Calculated properties

formula & case & functional & remark & net Rh gain per ALD cycle at a substrate temperature of 400 °C [atoms/nm²] \\
\hline
thermal ALD of Rh on Rh(211) from Rh(hfac)(CO)2, then NH3 & doses: 10 Pa for 2 s then 100 Pa for 10 s, with 5 s purges, hfac: hexafluoroacetylacetonate & a mean-field microkinetic model on r2SCAN+rVV10//rev-vdW-DF2 (worse than guessing on published processes) & this model missed its lab check; every site acts as a step edge in the model; the precursor already loosens a ligand as it lands; the model has no sink for the precursor's carbon, so any that stays limits growth; the slab's lower magnetic state isn't used; self-limited growth & 2.7 \\